{"compound": "amorphous Al2O3 film with Mo(110) top and bottom electrodes and 6.2 × 10¹⁴ cm⁻² of extra oxygen", "system": "Mo atom (bonded to 1 O at 2.21 Å, 9 Mo at 2.59 to 3.25 Å and 1 Al at 2.75 Å; bonded to the added Al; in the electrode's outer plane) at Al on Mo's site (1.0 Å outside the electrode's outer plane) in a stack", "method": "LAK ΔSCF on r²SCAN geometries", "remark": "atoms' shifts narrowly missed their lab check; one small model of the interface; the stack has a lower, rebuilt form", "Mo 3d binding energy shift with respect to the same atom without the defect [eV]": -0.28}
{"compound": "molybdenite (MoS2)", "space_group": "P63/mmc", "system": "Ti_Mo–O_S pair, 2H polytype, at the measured lattice, charge 0, atom: Mo with 1 O at 2.05 Å and 5 S at 2.39 to 2.41 Å, 2.0 Å from the defect", "method": "HSE06 ΔSCF on r²SCAN geometries", "remark": "such values missed their lab check, which had only other elements", "Mo 3d core-level shift relative to the perfect crystal [eV]": 0.01}
{"compound": "m-HfO2(010) sandwiched by Mo(110) electrodes", "system": "Mo atom (bonded to 1 N at 2.08 Å and 9 Mo at 2.60 to 3.19 Å; bonded to the added N; in the electrode's outer plane) at N on O's site (1.4 Å outside the electrode's outer plane) in a stack", "method": "r²SCAN ΔSCF", "remark": "atoms' shifts narrowly missed their lab check; one small model of the interface", "Mo 3d binding energy shift with respect to the same atom without the defect [eV]": -0.09}